LiZn2ScO4 (lithium zinc scandium oxide) (space group Ama2, No. 40) / DFT (PBEsol) / average electron effective mass: 0.42 m0
La5AgS8 (lanthanum silver sulfide) (space group I-4, No. 82), +0.8% (100) biaxial strain / DFT (PBEsol) / average electron effective mass: 0.71 m0